DFT results

Task: estimate the HISS result for monoclinic Ta5Al (C2/m) (at p = 6 GPa).
Answer: volume 17 Å3/atom

Task: estimate the MACE-MPA-0 (machine-learned potential) result for tetragonal Pd2NiIn (P4/mmm) (remark: without LO-TO splitting).
Answer: highest optical phonon frequency at Γ 192 1/cm

Task: estimate the LDA result for Ti2SSe3 (P21/m) (remark: doubtful: it includes the strain energy of another functional's geometry).
Answer: formation enthalpy -1.0 eV per atom

Task: estimate the PET-OMat-S (machine-learned potential) result for rhombohedral Pd2Te3 (R-3m).
Answer: volume 25 Å3/atom